DFT results

## cubic W<sub>3</sub>Mo (Pm-3n)
DFT-PBE results
enthalpy of formation: 0.10 eV atom⁻¹

## rhombohedral SnSi<sub>11</sub> (R3)
DFT-PBEsol results
theoretical bandgap energy: 0.26 eV

## monoclinic Cd<sub>4</sub>S<sub>3</sub>Se (Cm)
Stillinger-Weber (force field) results
V/N: 25.5 A^3/atom

## rhombohedral Li<sub>2</sub>TaOsSe<sub>6</sub> (R3)
DFT-PBEsol results
crystallographic density D<sub>x</sub>: 7.243 g/cm³
mean nearest-neighbour (NN) spacing: 2.484 Å
length of lattice vector a: 6.453 Å
cell length c: 16.38 Å
⟨d⟩ from the Se site to its 3 NNs: 2.507 Å

## orthorhombic ScIn<sub>2</sub>N<sub>3</sub> (Cmc2<sub>1</sub>), -1% uniaxial deformation along [001]
DFT-PBE results
V/N: 15.4 A^3/atom

## fcc Cd
PBE+SOC results
remark: doubtful
⟨v<sub>F</sub>⟩: 14.52 10⁵ m/s

## rhombohedral BaAl<sub>2</sub>ZrO<sub>6</sub> (R32)
DFT-PBEsol results
enthalpy of formation: -2.98 eV atom⁻¹

## orthorhombic Ag<sub>5</sub>CuGaSn (Pmm2), under an applied pressure of 5 GPa
revPBE results
V/N: 17.4 A^3/atom